Rb$_5$H$_3$Cl$_2$ (space group C2/m, no. 12), (010) facet, t$_{film}$ = 8.7 Å by PBEsol (remark: doubtful: the cells may differ in a second way, such as a distortion that only some of them made, so their differences needn't come from the stated change) → electron affinity (EA) 0.79 eV
ordered Sc$_2$Hf$_{0.5}$Ti$_{0.5}$O$_5$ (space group Cm, no. 8) by r2SCAN → cell parameter a 10.27 Å, b 3.897 Å, c-axis lattice parameter 10.35 Å
Li$_{10}$CuAgO$_8$ (space group C2/m, no. 12) by PBEsol → E$_f$ -1.59 eV/atom
Na$_2$In$_2$GeSe$_6$ (space group Cc, no. 9), neutral Se monovacancy (site 5 of 6), 44-atom supercell, referenced to the pure elements by SevenNet-0 (machine-learned potential) → defect formation enthalpy ΔH$_f$ 1.92 eV
SrCaCr2O8 (space group I-4m2), neutral Cr vacancy (site 2 of 2), 36-atom cell, from the pure elements by optPBE-vdW (remark: doubtful: it includes the strain energy of another functional's geometry) → defect formation enthalpy ΔH$_f$ 14.77 eV
CaScZnGa (space group F$\bar{4}$3m, no. 216), (110) facet, t$_{film}$ = 4.9 Å by r2SCAN+SOC → E$_{vac}$ − E$_F$ 2.78 eV
chalcopyrite CdSnAs2 (space group I-42d), Ag substituting for Cd, 1 in 8 by PBEsol → mean dopant-site bond length (CN = 4) 2.549 Å, change in cell volume per atom -0.725 %
ScBi$_2$S$_4$Br (space group C2/m, no. 12), neutral antisite S on the Bi sublattice, 48-atom supercell, referenced to the pure elements by HSE06 → defect formation enthalpy ΔH$_f$ 3.08 eV